Within PBE+D3, LuNaSSe [I41md] (+1% uniaxial strain along [110]) is found to have a hole effective mass (harmonic mean over directions) of 0.512 m₀, an energy difference ΔE with respect to the unstrained lattice of 0.739 meV per atom and a uniaxial stress (tension positive) of 1.034 GPa. ordered W0.25Mo0.75S2 [Pmm2, orthorhombic] (biaxial ε_∥ = -0.75%, (010) plane) was studied in r2SCAN+D3(BJ), where its hole effective mass (harmonic mean over directions) equals 0.742 m₀, its energy difference ΔE with respect to the unstrained lattice equals 2.009 meV per atom and its mean biaxial stress (tension positive) equals -2.271 GPa. rock-salt SrSe [Fm-3m] (-2.4% uniaxial strain along [001]) was studied in PBE+D3(BJ), where its hole effective mass (harmonic mean over directions) equals 0.438 m₀, its energy difference ΔE with respect to the unstrained lattice equals 6.313 meV per atom and its uniaxial stress (tension positive) equals -2.957 GPa. ZnSiN2 [R3m] was studied in PBE+D3(BJ), where its hole effective mass (harmonic mean over directions) equals 0.572 m₀, its arithmetic mean of the Voigt and Reuss shear moduli equals 92.42 GPa, its VRH Young's modulus equals 236.8 GPa, its elastic modulus C11 equals 326.7 GPa and its elastic modulus C12 equals 116.4 GPa. GeSi5N8 [I-4] was studied in optB88-vdW (remark: doubtful), where its hole effective mass (harmonic mean over directions) equals 1.432 m₀. Within PBEsol, magnesium titanium trioxide (MgTiO3) [C2/c, monoclinic] (remark: doubtful) is found to have a hole effective mass (harmonic mean over directions) of 2.961 m₀. Within PBE, a sheet of W2S3Se (+1% biaxial strain in its plane) is found to have a hole effective mass (harmonic mean over directions) of 2.355 m₀, an energy difference ΔE with respect to the unstrained lattice of 2.809 meV per atom and an average in-plane stress σ_2D (+ tensile, − compressive) of 1.612 N/m. Within r²SCAN, sodium zinc orthosilicate (Na2ZnSiO4) [C2221, orthorhombic] (remark: doubtful) is found to have a hole effective mass (harmonic mean over directions) of 2.983 m₀. Within PBEsol, Al2Ga2P2AsSb [Cm, monoclinic] is found to have a hole effective mass (harmonic mean over directions) of 0.188 m₀. Cu2GaBS4 [I-4] was studied in revPBE+D3(BJ), where its hole effective mass (harmonic mean over directions) equals 0.872 m₀. Within PBE, B2AlAs3 [Imm2, orthorhombic] is found to have a hole effective mass (harmonic mean over directions) of 0.240 m₀. Within PBEsol, rutile SnO2 [P42/mnm] is found to have a hole effective mass (harmonic mean over directions) of 1.435 m₀. strontium titanium trioxide (SrTiO3) [Pm-3m, cubic] (lattice fixed to that of SrSnO3) was studied in PBEsol (remark: doubtful), where its hole effective mass (harmonic mean over directions) equals 1.242 m₀. Within PBEsol, In4Al3P3As4 [R3m] (+0.5% biaxial strain in the (0001) plane) is found to have a hole effective mass (harmonic mean over directions) of 0.142 m₀, an energy difference ΔE with respect to the unstrained lattice of 0.520 meV per atom and a mean biaxial stress (tension positive) of 0.693 GPa. perovskite barium metastannate (uniaxial [001] strain of -1%) was studied in r²SCAN (remark: doubtful), where its hole effective mass (harmonic mean over directions) equals 1.029 m₀. barium fluorotitanate (BaTiF6) [P2/m, monoclinic] was studied in r²SCAN (remark: doubtful), where its hole effective mass (harmonic mean over directions) equals 0.823 m₀.